Within PBEsol + Landauer transport, the Σ13 (0001) twist grain boundary in hcp Ru (remark: the same calculation in r2SCAN missed its lab check) is found to have a specific resistance of 0.611 fΩ m², a mean electron reflection probability of 50.6 % and a Landauer conductance per area of 0.8278 ×10¹⁵ S/m². the D022 Al3Ti(112) / 7 atomic planes of Ta-terminated rock-salt TaN(111) / D022 Al3Ti(112) junction (listed from the bottom up, matched at 3:10:3 surface cells, strained by up to 1.5%, each crystal's close-packed rows turned from the last one's by 28° then 28°, the two leads aligned) was studied in PBEsol + Landauer transport (remark: the same calculation in r2SCAN missed its lab check on sharp joins of pure metals; an idealized interface), where its specific resistance equals 3.08 fΩ m², its mean electron reflection probability equals 61.0 % and its Landauer conductance per area equals 0.1980 ×10¹⁵ S/m². Within r²SCAN + Landauer transport, the Os-rich (2 1 0) antiphase boundary with displacement vector 1/2[1 -1 1] in CsCl-type OsAl (remark: this method missed its lab check on pure metals' clean boundaries) is found to have a specific resistance of 1.86 fΩ m², a mean electron reflection probability of 71.2 % and a Landauer conductance per area of 0.3833 ×10¹⁵ S/m². the MoSi2(110)/B/MoSi2(110) contact (C11b leads, 7.1 B atoms/nm²) (listed from the bottom up, close-packed rows parallel) was studied in r²SCAN + Landauer transport (remark: this method missed its lab check on sharp joins of pure metals; an idealized interface; sensitive to the cell, as the crystal has few channels; a lower structure may exist), where its specific resistance equals 3.78 fΩ m², its mean electron reflection probability equals 29.9 % and its Landauer conductance per area equals 0.07921 ×10¹⁵ S/m². the TaN(111)/Al(111) contact (Ta-terminated rock-salt TaN, fcc Al) (listed from the bottom up, matched at 13:16 surface cells, strained by up to 0.4%, each crystal's close-packed rows turned from the last one's by 14°) was studied in PBEsol with spin–orbit coupling + Landauer transport (remark: the same calculation in r2SCAN missed its lab check on sharp joins of pure metals; an idealized interface; may not be converged), where its specific resistance equals 1.43 fΩ m², its mean electron reflection probability (incident from the lower TaN) equals 69.5 %, its mean electron reflection probability (incident from the upper Al) equals 67.6 % and its Landauer conductance per area equals 0.4791 ×10¹⁵ S/m². Within r²SCAN + Landauer transport, the Σ61 (650)[001] symmetric tilt grain boundary in fcc Cu (remark: this method missed its lab check; a lower structure may exist; may depend on the cell's size) is found to have a specific resistance of 0.0509 fΩ m², a mean electron reflection probability of 5.63 % and a Landauer conductance per area of 1.105 ×10¹⁵ S/m². Within PBEsol + Landauer transport, the Σ3 (55-4)/(-1-18)[1-10] asymmetric tilt grain boundary in bcc W (remark: the same calculation in r2SCAN missed its lab check) is found to have a specific resistance of 1.19 fΩ m², a mean electron reflection probability (incident from the (55-4) grain) of 52.1 %, a mean electron reflection probability (incident from the (-1-18) grain) of 53.7 % and a Landauer conductance per area of 0.4446 ×10¹⁵ S/m². Within LAK + Landauer transport, the fcc Al Σ3 [1-10] ATGB with (33-1)/(1 1 13) planes (remark: the same calculation in r2SCAN missed its lab check; a lower structure may exist) is found to have a specific resistance of 0.243 fΩ m², a mean electron reflection probability (incident from the (33-1) grain) of 23.0 %, a mean electron reflection probability (incident from the (1 1 13) grain) of 27.6 % and a Landauer conductance per area of 1.040 ×10¹⁵ S/m². the asymmetric 45.0° grain boundary (4 -4 1)/(-1 -14 10) (Σ99) in fcc Ir was studied in r²SCAN + Landauer transport (remark: this method missed its lab check), where its specific resistance equals 0.690 fΩ m², its mean electron reflection probability (incident from the (4 -4 1) grain) equals 58.1 %, its mean electron reflection probability (incident from the (-1 -14 10) grain) equals 58.4 % and its Landauer conductance per area equals 0.8443 ×10¹⁵ S/m². the Σ9 (11 11 -1)/(-1-11)[1-10] asymmetric tilt grain boundary in fcc Rh was studied in r²SCAN + Landauer transport (remark: this method missed its lab check; may not be converged), where its specific resistance equals 0.400 fΩ m², its mean electron reflection probability (incident from the (11 11 -1) grain) equals 48.7 %, its mean electron reflection probability (incident from the (-1-11) grain) equals 46.3 % and its Landauer conductance per area equals 1.187 ×10¹⁵ S/m². the asymmetric 27.8° grain boundary (2 -8 7)/(-10 4 1) (Σ13) in L12 Al3Sc was studied in LAK + Landauer transport (remark: the same calculation in r2SCAN missed its lab check on pure metals' clean boundaries), where its specific resistance equals 1.81 fΩ m², its mean electron reflection probability (incident from the (2 -8 7) grain) equals 50.4 %, its mean electron reflection probability (incident from the (-10 4 1) grain) equals 51.2 % and its Landauer conductance per area equals 0.2813 ×10¹⁵ S/m². Within PBEsol + Landauer transport, the C49 ZrSi2(001) / 7.3 F atoms per nm² / C49 ZrSi2(001) junction (listed from the bottom up, close-packed rows parallel) (remark: the same calculation in r2SCAN missed its lab check on sharp joins of pure metals; an idealized interface; may not be converged; a lower structure may exist) is found to have a specific resistance of 8.62 fΩ m², a mean electron reflection probability of 76.7 % and a Landauer conductance per area of 0.08893 ×10¹⁵ S/m².